| Compound | Symmetry | Theory | Result |
|---|---|---|---|
| Hf4ZnP | I422, #97 | r2SCAN | main component Vzz of the EFG tensor at Hf -14.8 ×10²¹ V/m²; hafnium electric field gradient (EFG) asymmetry parameter 0.20; abs(CQ) for Hf 1203 MHz; maximum hafnium nuclear quadrupole resonance (NQR) frequency 257 MHz; main component Vzz of the EFG tensor at Zn 8.04 ×10²¹ V/m²; zinc electric field gradient (EFG) asymmetry parameter 0.00 |
| Y2AuGa3 | P3m1, #156 | r2SCAN | intensity reflection coefficient at 450 nm 54 %; intensity reflection coefficient at 550 nm 61 %; intensity reflection coefficient at 633 nm 58 %; intensity reflection coefficient at 650 nm 57 % |
| Ca2MnAs2 | Cmc21, #36 | r2SCAN | mean combined spin moment of each Mn atom and the polarization it induces 4.77 μ_B |
| BiIn2GaS6 | P21/m, #11 | r2SCAN+rVV10 | bulk modulus B 42 GPa |